Computed values

When In3GaAlP2As3 in Cm is calculated with PBE0 (remark: doubtful: it includes the strain energy of another functional's geometry), the ΔE<sub>mix</sub> vs. Cm In<sub>4</sub>AlP<sub>2</sub>As<sub>3</sub> and Cm Ga<sub>4</sub>AlP<sub>2</sub>As<sub>3</sub> is 8.428 meV/atom. When monoclinic InGa<sub>3</sub>AlP<sub>2</sub>As<sub>3</sub> in No. 8 is calculated with PBE0 (remark: doubtful: it includes the strain energy of another functional's geometry), the ΔE<sub>mix</sub> vs. Cm In<sub>4</sub>AlP<sub>2</sub>As<sub>3</sub> and Cm Ga<sub>4</sub>AlP<sub>2</sub>As<sub>3</sub> is 6.730 meV/atom.